First-principles data

compound & space group & case & functional & remark & result \\
\hline
N vacancy close to the Si(111)/Si$_3$N$_4$ interface & - & distance to interface 1 = 5.4 Å, in a-Si$_3$N$_4$, Si coordination number 3 & HSE06 & one site in one model; one charge is only metastable; the defect moves or rebonds away from this site; this method missed its lab check; includes rebonding & mass-weighted structural difference between the equilibrium geometries in charge states 0 and -1 11.3 amu^½ Å \\
diamond (carbon) & - & Ti$_\text{C}$, spin-polarized, total moment 1 μB at charge state +1 and 0 μB at charge state 0 & HSE06 & - & generalised configuration coordinate offset ΔQ between the +1 and 0 charge states 0.67 amu^½ Å; maximum atomic displacement between charge states +1 and 0 0.11 Å \\
HfO2 & Pca21 & C on O's site, on the O site with 4 Hf neighbours at a mean 2.18 Å, net spin 0 μB at charge +6 and 1 μB at charge +5, in a metastable form at charge +5 & DD-r²SCAN & it has rearranged away from the named sites; one charge is never the lowest (negative U); an unsure charge correction; a lower structure may be missing & generalised configuration coordinate offset ΔQ between the +6 and +5 charge states 3.04 amu^½ Å; maximum atomic displacement between charge states +6 and +5 0.29 Å \\
diamond cubic silicon & - & C$_\text{Si}$–Co$_\text{i}$, spin-polarized, total moment 2 μB at charge state +1 and 1 μB at charge state 0 & HISS & the pair isn't bound at some charges & generalised configuration coordinate offset ΔQ between the +1 and 0 charge states 2.42 amu^½ Å; maximum atomic displacement between charge states +1 and 0 0.18 Å \\
H_i near the interfaces of the ZrO$_2$/SiO$_2$/Si(001) stack & - & interface 2, first SiO$_2$/ZrO$_2$ contact, site 2.1 Å inside a-SiO$_2$, coordinated by 1 O at q = +1, by 1 Zr at q = -1 & HSE06 & one site in one model; this method missed its lab check; includes rebonding & mass-weighted structural difference between the equilibrium geometries in charge states +1 and -1 9.7 amu^½ Å \\
V on Si's site near the interface of SiO2 on the polar faces of 4H-SiC & - & 1.3 Å into the 4H-SiC from interface 2, the C face, (000-1), of 4H-SiC against SiO2, at a site bonded to 4 C & HSE06 & one site in one model; one charge is only metastable; includes a wider rearrangement of the stack; not converged with the cell's size; includes rebonding & mass-weighted structural difference between the equilibrium geometries in charge states -1 and -3 11.9 amu^½ Å \\
hexagonal gallium(III) nitride & - & Li$_\text{Ga}$–Zn$_\text{Ga}$, spin state with total moment 1 μB for defect charge 0 and 2 μB for defect charge -1, metastable form of the defect at charge -1 & DD-r²SCAN & - & generalised configuration coordinate offset ΔQ between the 0 and -1 charge states 3.24 amu^½ Å; maximum atomic displacement between charge states 0 and -1 0.32 Å \\
beta-gallia & - & S$_\text{O}$–V$_\text{Ga}$, Ga site with 4 O neighbours at a mean 1.84 Å and O site with 3 Ga neighbours at a mean 1.87 Å, magnetic moment 0 μ_B at q = +1 and 1 μ_B at q = 0 & DD-r²SCAN & one charge is never the lowest (negative U); the same atoms are lower as another defect; it has rearranged away from the named sites & generalised configuration coordinate offset ΔQ between the +1 and 0 charge states 4.11 amu^½ Å; maximum atomic displacement between charge states +1 and 0 0.56 Å \\
interstitial O near the interface of monoclinic HfO2(001) on amorphous SiO2 & - & 5.4 Å into the amorphous SiO2 from interface 2, bonded to 2 Si at charge 0, bonded to 2 Si at charge -2 & HSE06 & one site in one model; the defect moves or rebonds away from this site; not converged with the cell's size; this method missed its lab check; includes rebonding & mass-weighted structural difference between the equilibrium geometries in charge states 0 and -2 22.4 amu^½ Å \\
InGaZnO4 & P2/m & W on In's site next to interstitial O, with its cations ordered, on the In site with 6 O neighbours at a mean 2.19 Å, net spin 1 μB at charge +2 and 0 μB at charge +1, in a metastable form at charge +2 & HISS & one charge is never the lowest (negative U) & generalised configuration coordinate offset ΔQ between the +2 and +1 charge states 5.88 amu^½ Å; maximum atomic displacement between charge states +2 and +1 0.30 Å \\
rutile germanium oxide & - & Ga$_\text{Ge}$, spin-polarized, total moment 1 μB at charge state 0 and 0 μB at charge state -1 & HISS & - & generalised configuration coordinate offset ΔQ between the 0 and -1 charge states 2.48 amu^½ Å; maximum atomic displacement between charge states 0 and -1 0.19 Å \\
zinc-blende Si$_{0.5}$Ge$_{0.5}$ & F$\bar{4}$3m, #216 & Au$_\text{Si}$, ordered alloy, total magnetic moment 2 μB for q = +1 and 1 μB for q = 0 & r2SCAN & the spin is unsure & generalised configuration coordinate offset ΔQ between the +1 and 0 charge states 1.77 amu^½ Å; maximum atomic displacement between charge states +1 and 0 0.07 Å \\
interstitial O near the interface of Al2O3 on GaN(0001) & - & 0.0 Å into the GaN from interface 2, the N face, (000-1), of GaN against Al2O3, bonded to 3 Ga at charge +2, bonded to 3 Al at charge -2 & HSE06 & one site in one model; a metastable level; not converged with the cell's size; this method missed its lab check; includes rebonding & mass-weighted structural difference between the equilibrium geometries in charge states 0 and -1 12.7 amu^½ Å \\
baddeleyite (zirconium oxide) & - & N$_\text{i}$, spin state with total moment 0 μB for defect charge +1 and 1 μB for defect charge 0, metastable form of the defect at charge +1 & HSE06 & one charge is never the lowest (negative U) & generalised configuration coordinate offset ΔQ between the +1 and 0 charge states 6.60 amu^½ Å; maximum atomic displacement between charge states +1 and 0 1.02 Å \\
rhombohedral lanthanum aluminum oxide & - & N$_\text{O}$, spin state with total moment 0 μB for defect charge +3 and 1 μB for defect charge +2, metastable form of the defect at charge +3 & HISS & one charge is never the lowest (negative U) & generalised configuration coordinate offset ΔQ between the +3 and +2 charge states 7.62 amu^½ Å; maximum atomic displacement between charge states +3 and +2 1.18 Å \\
3C-silicon carbide & F$\bar{4}$3m, #216 & N$_\text{i}$, spin-polarized, total moment 1 μB at charge state 0 and 0 μB at charge state -1 & HSE06 & - & generalised configuration coordinate offset ΔQ between the 0 and -1 charge states 3.22 amu^½ Å; maximum atomic displacement between charge states 0 and -1 0.42 Å \\
corundum (aluminium oxide) & - & Pt$_\text{i}$, spin-polarized, total moment 0 μB at charge state +2 and 1 μB at charge state +1 & HISS & - & generalised configuration coordinate offset ΔQ between the +2 and +1 charge states 6.47 amu^½ Å; maximum atomic displacement between charge states +2 and +1 0.40 Å \\
wurtzite AlN & P63mc & Be on Al's site next to interstitial H, net spin 1 μB at charge -1 and 0 μB at charge -2 & HSE06 & one charge is never the lowest (negative U); the pair isn't bound at some charges & generalised configuration coordinate offset ΔQ between the -1 and -2 charge states 1.47 amu^½ Å; maximum atomic displacement between charge states -1 and -2 0.32 Å \\
zinc-blende GaP & F-43m & interstitial Ga, net spin 1 μB at charge 0 and 0 μB at charge -1 & HSE06 & one charge is never the lowest (negative U) & generalised configuration coordinate offset ΔQ between the 0 and -1 charge states 3.35 amu^½ Å; maximum atomic displacement between charge states 0 and -1 0.32 Å \\
C-type scandium(III) oxide & - & N$_\text{O}$, spin-polarized, total moment 1 μB at charge state 0 and 0 μB at charge state -1 & HISS & - & generalised configuration coordinate offset ΔQ between the 0 and -1 charge states 1.69 amu^½ Å; maximum atomic displacement between charge states 0 and -1 0.12 Å \\
ordered Hf$_{0.5}$Zr$_{0.5}$O$_2$ & Pc, #7 & V$_\text{O}$–V$_\text{O}$, two O sites: 2 Hf + 1 Zr at d̄ = 2.11 Å, and 2 Hf + 2 Zr at d̄ = 2.19 Å, M = 1 μB (q = +3), 0 μB (q = +2), metastable at q = +3 & r2SCAN & one charge is never the lowest (negative U); the pair isn't bound at some charges & generalised configuration coordinate offset ΔQ between the +3 and +2 charge states 2.65 amu^½ Å; maximum atomic displacement between charge states +3 and +2 0.11 Å \\
alpha-quartz silicon dioxide & P3$_2$21, #154 & Hf$_\text{Si}$–F$_\text{i}$, spin state with total moment 1 μB for defect charge 0 and 0 μB for defect charge -1, metastable form of the defect at charge -1 & HSE06 & - & generalised configuration coordinate offset ΔQ between the 0 and -1 charge states 3.83 amu^½ Å; maximum atomic displacement between charge states 0 and -1 0.27 Å \\
interstitial H near the interface of amorphous Al2O3 on monolayer MoS2 & - & 6.5 Å into the amorphous Al2O3 from interface 1, bonded to 1 O at charge +1, bonded to 2 Al at charge -1 & HSE06+D3(BJ) & one site in one model; one charge is only metastable; its depth differs with its charge; this method missed its lab check; includes rebonding & mass-weighted structural difference between the equilibrium geometries in charge states +1 and -1 13.0 amu^½ Å \\
c-boron arsenide & - & Mn$_\text{B}$, spin-polarized, total moment 4 μB at charge state 0 and 5 μB at charge state -1 & r2SCAN & - & generalised configuration coordinate offset ΔQ between the 0 and -1 charge states 1.20 amu^½ Å; maximum atomic displacement between charge states 0 and -1 0.05 Å \\
nitrogen vacancy near the interface of (0001)-oriented GaN with Al$_2$SiO$_5$ & - & depth 3.5 Å in GaN, interface 2 = N-polar (000$\bar{1}$) GaN meeting Al$_2$SiO$_5$, 4 Ga nearest neighbours & HSE06 & one site in one model; one charge is only metastable; this method missed its lab check; includes rebonding & mass-weighted structural difference between the equilibrium geometries in charge states +1 and -1 14.1 amu^½ Å \\
cubic yttrium(III) oxide & Ia$\bar{3}$, #206 & Cu$_\text{Y}$, yttrium site having 6 oxygen neighbours, mean distance 2.28 Å, excess of spin-up over spin-down worth 1 μB at charge +1 and 2 μB at charge 0, charge 0 relaxed to a metastable form & HSE06 & - & generalised configuration coordinate offset ΔQ between the +1 and 0 charge states 2.29 amu^½ Å; maximum atomic displacement between charge states +1 and 0 0.27 Å \\
zinc-blende GaAs & F-43m & S on As's site next to a vacancy of As, net spin 0 μB at charge 0 and 1 μB at charge -1 & r2SCAN & the same atoms are lower as another defect; it has rearranged away from the named sites & generalised configuration coordinate offset ΔQ between the 0 and -1 charge states 16.25 amu^½ Å; maximum atomic displacement between charge states 0 and -1 1.66 Å \\
anatase (titania) & - & Cu$_\text{Ti}$, spin-polarized, total moment 5 μB at charge state +2 and 4 μB at charge state +1 & DD-r²SCAN & the same atoms are lower as another defect & generalised configuration coordinate offset ΔQ between the +2 and +1 charge states 2.48 amu^½ Å; maximum atomic displacement between charge states +2 and +1 0.20 Å \\
tetragonal strontium titanium oxide & I4/mcm, #140 & Re$_\text{Ti}$, spin-polarized, total moment 1 μB at charge state +2 and 2 μB at charge state +1 & HISS & depends on the cell's size; may include a distortion of the host itself & generalised configuration coordinate offset ΔQ between the +2 and +1 charge states 1.49 amu^½ Å; maximum atomic displacement between charge states +2 and +1 0.09 Å \\
hexagonal lanthanum(III) oxide & - & O$_\text{i}$, spin state with total moment 0 μB for defect charge +2 and 1 μB for defect charge +1, metastable form of the defect at charge +1 & DD-r²SCAN & one charge is never the lowest (negative U) & generalised configuration coordinate offset ΔQ between the +2 and +1 charge states 5.68 amu^½ Å; maximum atomic displacement between charge states +2 and +1 0.63 Å \\
V_Si near the Al$_2$O$_3$/4H-SiC(0001) interface & - & interface 2: Al$_2$O$_3$ on C-face 4H-SiC(000$\bar{1}$), depth in SiC: 1.4 Å, nearest neighbors of site: 4 C & HSE06 & one site in one model; the defect moves or rebonds away from this site; includes a wider rearrangement of the stack; not converged with the cell's size; this method missed its lab check; includes rebonding & mass-weighted structural difference between the equilibrium geometries in charge states +2 and 0 12.3 amu^½ Å \\
vacant O site near the interface of orthorhombic-phase Hf$_{0.5}$Zr$_{0.5}$O$_2$(100) on amorphous Al$_2$O$_3$ & - & 3.3 Å into orthorhombic Hf$_{0.5}$Zr$_{0.5}$O$_2$ from interface 1, site bonded to 1 Hf + 2 Zr & HSE06 & one site in one model; this method missed its lab check; includes rebonding & mass-weighted structural difference between the equilibrium geometries in charge states 0 and -2 10.1 amu^½ Å \\